At the HSE06 level, Dy-site Sb in Dy2O3 (Ia-3, No. 206) (Wyckoff 8a site, 6-fold coordinated by O, mean neighbour distance 2.28 Å) (remark: the host's gap may be too narrow; 4f levels left out) shows a charge-state transition level (+2/0) referenced to the VBM of 3.25 eV, a charge-state transition level (+2/0) under the CBM of 2.23 eV, a charge-state transition level (0/-2) referenced to the VBM of 4.69 eV and a charge-state transition level (0/-2) under the CBM of 0.79 eV.
At the dielectric-dependent range-separated hybrid r2SCAN level, Re_Hf defect in a free-standing 1T-HfSe2 monolayer (remark: such values missed their lab check) shows a charge-state transition level (0/-1) referenced to the VBM of 1.50 eV, a charge-state transition level (0/-1) under the CBM of 0.55 eV, an absolute (0/-1) transition level (vacuum level = 0) of -4.99 eV, a charge-state transition level (-1/-2) referenced to the VBM of 1.89 eV, a charge-state transition level (-1/-2) under the CBM of 0.17 eV and an absolute (-1/-2) transition level (vacuum level = 0) of -4.60 eV.
According to DD-r2SCAN, Si-site Ir in beta-Si3N4 (P63/m, No. 176) (net spin moment: 2 μB for charge -1, 1 μB for charge -2) (remark: the spin is unsure) has a charge-state transition level (-1/-2) referenced to the VBM of 4.58 eV and a charge-state transition level (-1/-2) under the CBM of 2.38 eV.
According to HSE06, a Mg–Si defect pair (Mg(Al)–Si(Al)) in 2H-AlN (most favourable atomic arrangement for each defect charge) (remark: not checked against measurements) has a charge-state transition level (+1/0) referenced to the VBM of 0.24 eV, a pressure coefficient of the energy separation from the VBM up to the (+1/0) level of -5 meV/GPa and a pressure coefficient of the (+1/0) transition level relative to the conduction band, as depth below the CBM of 48 meV/GPa.
According to G₀W₀@r2SCAN + r2SCAN relaxation energies, Si-site Pt in zinc-blende SiC (remark: spin-orbit coupling matters here, and is left out; less sure for a partly filled d or f shell; not converged with the cell's size; not checked against measurements) has a charge-state transition level (+2/+1) referenced to the VBM of 0.81 eV.
At the HSE06 level, free-standing hexagonal BN monolayer with one B atom replaced by Be (remark: such values missed their lab check) shows a charge-state transition level (0/-1) referenced to the VBM of 1.28 eV and an absolute (0/-1) transition level (vacuum level = 0) of -5.29 eV.
At the DD-RSH-CAM level, Si-site C in α-quartz SiO2 (remark: the carriers may be the host's own; a charge may not be stable; the host's gap may be too wide) shows a charge-state transition level (+2/+1) referenced to the VBM of 2.54 eV and a charge-state transition level (+2/+1) under the CBM of 8.38 eV.
According to HISS, a vacancy on the Ge sublattice in zinc-blende SiGe (ordered compound, not a random alloy, M_tot(q = -2) = 2 μB, M_tot(q = -3) = 1 μB) (remark: the same atoms are lower as another defect; the spin is unsure; it has rearranged away from the named sites; this method missed its lab check) has a charge-state transition level (-2/-3) referenced to the VBM of 0.59 eV and a charge-state transition level (-2/-3) under the CBM of 0.76 eV.
At the r²SCAN level, Ga-site Hg in wurtzite GaN (most favourable atomic arrangement for each defect charge) (remark: not checked against measurements) shows a charge-state transition level (0/-1) referenced to the VBM of 0.44 eV, a pressure coefficient of the energy separation from the VBM up to the (0/-1) level of 2 meV/GPa and a pressure coefficient of the (0/-1) transition level relative to the conduction band, as depth below the CBM of 34 meV/GPa. Experiment gives GaN (wurtzite, P63mc) a defect level above the valence band of 0.41 eV (for Hg, acceptor, Ga site, first of two levels).
According to DD-r2SCAN, Hf-site Na in monoclinic HfO2 (P21/c, No. 14) (net spin moment: 2 μB for charge +1, 1 μB for charge 0) (remark: the same atoms are lower as another defect) has a charge-state transition level (+1/0) referenced to the VBM of 1.07 eV and a charge-state transition level (+1/0) under the CBM of 5.51 eV.
According to HSE06, the O-site N dopant in amorphous InGaZnO (In/Ga/Zn = 3/1/1) (where the host O had one 2.00 Å bond to Ga and three bonds to In of 2.19, 2.32 and 2.34 Å) (remark: a learned potential made the glass; not checked against measurements, and a related check on crystals missed; one site in one model) has a charge-state transition level (+1/-1) referenced to the VBM of 1.61 eV.
According to DD-RSH-CAM, the Cr interstitial in cubic Sc2O3 (Ia-3, No. 206) (remark: a lower state may be missing; less sure for a partly filled d or f shell; the host's gap may be too wide; this method missed its lab check) has a charge-state transition level (+3/+2) referenced to the VBM of 4.15 eV, a charge-state transition level (+3/+2) under the CBM of 3.12 eV, a charge-state transition level (+2/+1) referenced to the VBM of 5.48 eV, a charge-state transition level (+2/+1) under the CBM of 1.80 eV, a charge-state transition level (+1/0) referenced to the VBM of 6.53 eV and a charge-state transition level (+1/0) under the CBM of 0.75 eV.